* Mn2Cr3O12 (P21/c), temperature: 300: Boltzmann equation in PET-OMat, on a structure that the potential relaxed and DFT didn't (remark: without scattering by spins) MLIP-based phonon thermal conductivity in the b direction at 300 K from Boltzmann transport theory 1.07 W/(m K), c-axis κ_lat at 300 K from Boltzmann transport with a machine-learned force field 0.83 W/(m K)